Calculated properties

When a (11-20)-oriented CGe3Sn2 surface (space group P3m1) (t_film = 7.9 Å) is calculated with HSE, the calculated smallest direct gap is 0.383 eV.
We ran GW (G0W0 from HSE06) on Br5Cs2HfI (space group I4mm) and found that its calculated band gap is 5.26 eV.
We ran GGA-PBEsol on a Hf atom occupying a vanadium lattice site in MoNbS8V2 (space group Imm2) (1 of 4 replaced) and found that its density of states within about 0.4 eV of the Fermi level is 0.635 states/eV per atom, its net spin moment of the cell is 0.000 μB and its largest spin moment on one atom is 0.000 μB.
We ran GGA-PBEsol on Mg2Cd2Zn4AsTe7 (space group Cm) (middle pair) and found that its calculated widest gap near the Fermi level is 1.088 eV and its calculated gap between filled and empty levels is 0.000 eV.
When a (101)-oriented Co3Ni2Pd surface (space group P4/mmm) (t_film = 9.8 Å) is calculated with r²SCAN, the density of states within about 0.2 eV of the Fermi level is 0.857 states/eV per atom, the spin polarisation near the Fermi level is -65.82 % and the largest spin moment on one atom is 2.082 μB.
We ran r²SCAN on W substituting for Mo in Nb7Mo (space group I4/mmm) (1 in 4) and found that its density of states within about 0.4 eV of the Fermi level is 1.241 states/eV per atom.
When a Sb atom occupying a Bi lattice site (site 1 of 2) in Bi2O5Sr2 (space group Pnma) (1 of 8 replaced) is calculated with r²SCAN, the calculated widest gap near the Fermi level is 2.513 eV and the calculated gap between filled and empty levels is 2.513 eV.
We ran HSE on CrN5Ti2Zr2 (space group I4mm) (remark: not the ground state) and found that its net moment is 0.26 μB/atom.